First-principles data

reaction Co(CH2CHCH2)(CO)3(g) + 1/2 CH3CH2OH(g) → Co(s) + 3/2 CH2CCH2(g) + 1/2 CH3CHO(g) + 3/2 CO2(g) | optB88-vdW//rev-vdW-DF2 (remark: this method missed its lab check, putting depositions too far uphill) | reaction energy (electronic): 1.46 eV | reaction free energy at 200 °C with each gas at 1 bar: 0.01 eV | reaction free energy at 300 °C with each gas at 1 bar: -0.26 eV | reaction free energy at 400 °C with each gas at 1 bar: -0.52 eV